Calculations on quartz-type germanium(IV) oxide (+0.75% [1-100] uniaxial strain) with ωB97X yield a calculated minimum direct energy gap of 10.62 eV. Measurements on unstrained GeO2 (hexagonal, quartz type, P3121) find a band gap of 6.6 eV.
With GW (G0W0 from r2SCAN), we obtain for PbAl2ZrO6 (R32) a calculated minimum direct energy gap of 4.724 eV.
With B3PW91, we obtain for CaAgTeI (R-3m) a calculated minimum direct energy gap of 3.152 eV.
Calculations on Cs2NaP (P63/mmc) (on the lattice of Rb2NaP) with HSE06 yield a calculated minimum direct energy gap of 1.425 eV.
Calculations on Cu3NbS4 (I-42m) (on the lattice of Cu3NbSe4) with M05-2X yield a calculated minimum direct energy gap of 4.480 eV.
Calculations on Gd2S3-type yttrium sesquioxide ((001)-plane biaxial strain: +1.6%, cell clamped out of plane) with HSE06 yield a calculated minimum direct energy gap of 4.343 eV. Experiment gives unstrained Y2O3 (Ia-3) a band gap of 5.6 eV (approximate value).
Calculations on Au2ZnSiSeTe3 (P1) with HSE06 yield a calculated minimum direct energy gap of 1.288 eV.
Calculations on Y2HfN2S2 (I4/mmm) with B3PW91 yield a calculated minimum direct energy gap of 2.052 eV.
Calculations on cadmium silicon diphosphide (CdSiP2) (I-42d) with GW (G0W0 from r2SCAN) yield a calculated minimum direct energy gap of 2.029 eV. When it is measured, the smallest direct gap is 2.75 eV (chalcopyrite, 300 K, A, B, C transitions unresolved, electroreflectance).
Calculations on Al4B3N6P (R3m) with HSE06 yield a calculated minimum direct energy gap of 2.673 eV.
With PBEsol, we obtain for RbKZnTe (F-43m) a calculated minimum direct energy gap of 1.691 eV.
With revPBE0, we obtain for ZnLuAlTe4 (I-4) a calculated minimum direct energy gap of 3.623 eV.